{"formula": "monoclinic KInS", "sg": "P2_1/m", "case": "(001) biaxial strain, ε∥ = +3%, ε⊥ = 0", "xc": "r2SCAN", "remark": "without LO-TO splitting", "highest zone-center phonon frequency [cm⁻¹]": 217}